Calculated properties

C₆Br₄F₈N₂O₆ [P1̄]; vdW-DF (remark: doubtful); hole conductivity effective mass (directional harmonic mean): 4.375 m0
C₁₄H₁₂CoN₂O₁₀ [P1̄], at 4 GPa; HSE06 hybrid DFT; maximum atom-resolved spin moment: 2.697 Bohr magnetons
SnPb₅S₅Te [P3m1], (0001) in-plane biaxial strain of -0.5%; DFT-LDA; D(E) averaged from about 0.4 eV below to about 0.4 eV above E_F: 0.064 states/eV per atom
Ta₄Li₃CsO₁₂ [Im3̄]; DFT (PBEsol); median energy of optical transitions: 5.991 eV